* bond-breaking step that turns adsorbed CH3CH2CH2CH2 into adsorbed CH3CH2CH2CH plus hydrogen adatom on Al/Ru-terminated RuAl(110): r2SCAN+rVV10//rev-vdW-DF2 (remark: the same calculation in rev-vdW-DF2 missed its lab check; the slab's lower magnetic state isn't used) activation barrier relative to the adsorbed reactant 0.22 eV
* α-Al2O3, C–Hf complex (C(O)–Hf(Al)), charge 0, spin 1/2, about C1 symmetry, nucleus: O with 4 Al at 1.87 to 1.94 Å, 2.83 Å from the atom with the most spin: PBEsol on HSE06 geometries a_iso(¹⁷O) -3.90 MHz, axial component of the ¹⁷O hyperfine tensor, (A∥ − A_iso)/2 -2.09 MHz, spin-up minus spin-down electron count in the atom's Voronoi cell 0.012 electrons
* the reaction CH3N(CH2)CH3* → CH3N(CH2)CH2* + H* on Al-terminated NiAl(100): harmonic transition-state theory on RPBE//rev-vdW-DF2 log10 of the forward rate constant in s⁻¹ at 200 °C 1.1, log10 of the forward rate constant in s⁻¹ at 300 °C 3.1, log10 of the forward rate constant in s⁻¹ at 400 °C 4.5, log10 of the reverse rate constant in s⁻¹ at 300 °C, per site at unit coverages -2.2
* β-Si3N4(0001) with surface densities of 6.0 NH2/nm² and 6.0 NH/nm², etch step (*N)HfF3 + HCl(g) → *NH + HfClF3(g) (HCl breaking the last Hf-N back bond; once the site has reacted with 2 HF; Hf in place of the reacting Si atom; the site also has a dative bond to *NH2), 1.50 nm² surface cell: r2SCAN+rVV10 (remark: this method missed its lab check on barriers; a higher saddle may lie on the way) Ea from the adsorbed state 1.74 eV, TS energy relative to separated reactants 0.62 eV, reverse reaction barrier with the products still adsorbed 2.22 eV, overall activation energy with desorption included, taken as the largest climb from any state to a later one 2.27 eV
* Pt2Si in I4/mmm: PBEsol on rescaled r2SCAN geometries (remark: not checked against measurements) bulk ballistic G/A along [110] (T = 300 K) 0.541 ×10¹⁵ S/m²
* transition state of the gas-phase oxidative addition Ir(C2H4)(acac) + CH4 → IrH(C2H4)(acac)(CH3), singlet path, step 2 of 2; acac: acetylacetonate: ωB97X-D3(BJ) C–H distance (bond broken in the reaction) 1.40 Å, bond order (Mayer) of the C–H bond broken on going from reactants to products 0.41, Ir-C bond distance (bond that forms during the reaction) 2.16 Å, iridium-carbon bond order from Mayer analysis for the bond that the reaction forms 0.64, Ir-H bond distance (bond that forms during the reaction) 1.59 Å, iridium-hydrogen bond order from Mayer analysis for the bond that the reaction forms 0.62
* a shorted capacitor of tetragonal (P4mm) KNbO3 (001) between SrO-ended SrMoO3(001) electrodes, 17 cation planes thick, ending in NbO2, cubic perovskite SrMoO3 strained to fit the film, started as one domain, polarity named as it started: RPBE on r2SCAN+rVV10 geometries (remark: the same calculation in HSE06 missed its lab check; the film split into two opposed domains, so its polarization and field are only means; sensitive to the k-mesh; carriers spilled into the film in r2SCAN+rVV10, so barriers and fields reflect a pinned band edge, not the interface; rough, as the potential in the film isn't linear) electron Schottky barrier height with polarization pointing away from the interface -0.39 eV, φBn at the interface where P points from the film into the electrode -0.40 eV, Φp (P pointing away from the interface) 2.01 eV, p-type Schottky barrier with polarisation pointing towards the interface 2.02 eV
* HfSiO4 in I41/amd, Ti on Hf's site next to a vacancy of O, charge -1, spin 1/2, about Cs symmetry, nucleus: Si with 3 O at 1.68 to 1.69 Å, 3.37 Å from the atom with the most spin: DD-PBE0 on HSE06 geometries (remark: the isotropic part lacks core polarization) ²⁹Si Fermi contact term 36.6 MHz, anisotropic HF interaction constant b for ²⁹Si (defined by A∥ = a + 2b) 1.11 MHz
* intermediate of the gas-phase ligand exchange Ru(MeCp)2 + AlCl3 → Ru(MeCp)Cl + Al(MeCp)Cl2, singlet spin state, old bonds retained alongside the new: PW6B95-D3(BJ)//ωB97X-D3(BJ) (remark: not checked against measurements) H − H(separated reactants) at 298 K 63.5 kJ/mol
* TiSi2 in Fddd, solute Cd atoms, element-rich limits at μi = μi(pure element) or where a vacancy formation energy reaches zero, other compounds neglected: r2SCAN meta-GGA (remark: this method missed its lab check) equilibrium activation energy for diffusion by the Si vacancy mechanism, relative to its most stable site (Ti-rich limit) 2.09 eV, activation energy for Si-vacancy-mediated diffusion at equilibrium under Si-rich conditions, referenced to the most stable site 2.88 eV
* HfO2 in Pca21, N on O's site next to Zr on Hf's site, charge +1, at a 3-fold site of O, C1 symmetry: PBEsol at r2SCAN's lattice (remark: the structure may be metastable in r2SCAN) d(N–O) at the defect 1.516 Å
* amorphous InGaZnO4 with 6.9 OH per nm², band of the Ga-O stretch of OH bonded to Ga (mixed with the bend of OH bonded to two Zn; the lower in wavenumber of 2 such; 2 modes per cell) at the reacting site before the step O-H* + HfCl4 → O-HfCl3* + HCl, 1.2 nm² cell: r2SCAN+rVV10 (remark: one small patch, and a learned potential made the glass) mean length of the bonds involved in the stretch 1.824 Å, Cartesian IFC between the bonded atoms in the bond direction 16.5 eV/Å², assigned motion's contribution to the vibrational band 49 %
* hydrogenated amorphous silicon (a-Si:H) containing 10% hydrogen (H12Si108 supercell), reaction Si-Si + H2S → Si-SH + H-Si of one molecule with one Si-Si bond, at one 2.39 Å bond selected for its low-energy transition state, attacked Si coordinated to 4 Si, leaving Si to 4 Si at 94°, 120° and 124° to that bond: transition-state theory on r2SCAN+rVV10 (remark: not checked against measurements; a learned potential made the glass; other bonds change too; some cells of the glass have a lower form; no tunnelling or back reaction) log10(r/s⁻¹) for the per-bond rate r at 400 °C and an equilibrium gas pressure of 1 bar -0.5, log10(r/s⁻¹) for the per-bond rate r at 900 °C and an equilibrium gas pressure of 1 bar 2.2
* single Mo atom adsorbed on monolayer 1T-SnS2: r2SCAN+rVV10 (remark: this method missed its lab check on barriers; assumes that the spin changes freely along the path) hopping diffusion barrier E_hop along the lowest-barrier direction 1.602 eV
* CuAu-I Ga0.5Al0.5As, Rh substitutional on Al (Rh(Al)), chemically ordered alloy, elemental reservoirs (Δμi = 0 for all species): rev-vdW-DF2 with HSE06 band edges (remark: not checked against measurements) defect formation energy E^f for a mid-gap Fermi level 2.33 eV, lowest-formation-energy charge state at midgap 0.00 e
* C-doped AlAs (F-43m, 6.8×10²⁰ cm⁻³, 3.12% of Al sites substituted), without spin-orbit coupling, periodic arrangement of neutral dopant atoms, undoped bulk r2SCAN cell dimensions: LAK on r2SCAN geometries (remark: not checked against measurements; one dopant per cell can't show mixed charge states) number of free carriers each dopant contributes to the host bands 0.00
* a-In–Ga–Zn–O with cation ratio In:Ga:Zn = 1:2:1, 12 O atoms (those within 4 Å of the defect) at an O vacancy (charge +2; the missing O was bonded to 1 In and 2 Ga; nearest metals Ga at 2.1 Å, Ga at 2.3 Å, In at 3.2 Å, In at 3.4 Å and Ga at 3.5 Å): r2SCAN meta-GGA (remark: not checked against measurements; a learned potential made the glass; the structure isn't a minimum in HSE06; includes a lasting rearrangement of the glass; without the cell's charged background, about 0.2 eV higher per unit of positive charge) average initial-state O 1s BE shift vs. the same atoms in the defect-free cell 0.19 eV
* Sn at the (11-24)[1-100] symmetric tilt grain boundary in hcp Ru, substituting for Ru, 3.1 solute atoms per nm²: LAK + Landauer transport (remark: the same calculation in r2SCAN missed its lab check on pure metals' clean boundaries; may not be converged) change in specific resistance relative to the clean grain boundary 0.026 fΩ m², specific resistance 0.775 fΩ m², mean probability of electron backscattering at the interface 57.8 %, areal Landauer conductance 0.7458 ×10¹⁵ S/m²
* isolated Pt adatom on W(211): transition-state theory on r2SCAN+rVV10 with PBEsol's prefactor (remark: this method missed its lab check on barriers; the program warned about an electronic state; the slab's magnetism may be an artefact) site-to-site jump frequency per path along the easiest direction at 25 °C 17000 s⁻¹, site-to-site jump frequency per path along the easiest direction at 100 °C 630000 s⁻¹, site-to-site jump frequency per path along the easiest direction at 250 °C 4e+07 s⁻¹, site-to-site jump frequency per path along the easiest direction at 400 °C 3.9e+08 s⁻¹
* Ti on W's site in free-standing monolayer WSe2 (2H) under 2% biaxial tension: HSE06 hybrid DFT (remark: a charge is only barely stable; such values missed their lab check) E(1-/2-) - E_VBM 1.66 eV, E_CBM - E(1-/2-) 0.13 eV, charge-state transition energy E(-1/-2) on the absolute vacuum scale -3.90 eV
* gaseous GeMe3(NCO), name: (isocyanato)trimethylgermane: CCSD(T)//ωB97X-D3(BJ) (remark: not checked against measurements; the ion is at best metastable; a dipole-bound anion wouldn't show in this basis) adiabatic electron affinity (AEA) -0.67 eV
* ordered In0.5Al0.5P in P-4m2, Li substitutional on In (Li(In)), atoms exchanged with reservoirs of the pure elements: r2SCAN with HSE06 band edges (remark: not checked against measurements) defect formation energy E^f for a mid-gap Fermi level 0.85 eV, lowest-formation-energy charge state at midgap -2 e
* second intermediate in the aqueous cleavage of the Si-N bond of SiH(OH)2-NHSiH3 (a cluster model of silicon nitride) by HO2⁻ (keeping its O-O bond), 3 further explicit waters, etchant at 1 mol/L, associative path; at this point: adduct: ωB97M-V/SMD//B3LYP-D4 Wiberg bond index (WBI) for the Si-N bond to the departing group 0.31, IAO charge on the central Si atom 1.60 e, q_IAO(leaving N) -0.95 e
* a-In–Ga–Zn–O with cation ratio In:Ga:Zn = 2:1:3, Ga atom (with a share of the trapped electrons; neighbours O at 1.83, 1.94 and 1.98 Å; nearest metal In at 2.70 Å; 3.02 Å from the defect) at an O vacancy holding one H (charge -1; as H on metal; the missing O was bonded to 2 In, 1 Ga and 1 Zn; nearest metals In at 2.0 Å, In at 2.2 Å, Zn at 2.5 Å, Ga at 3.0 Å and Zn at 3.1 Å): r2SCAN meta-GGA (remark: not checked against measurements; a learned potential made the glass; metals trap two of the electrons, and in HSE06 such forms are almost never as stable as charge +1; without the cell's charged background, about 0.2 eV higher per unit of positive charge; with the core hole its sign may differ) initial-state ΔBE(Ga 1s) vs. the Ga mean in the defect-free film 0.18 eV, change in the atom's initial-state Ga 1s binding energy on introducing the defect 0.14 eV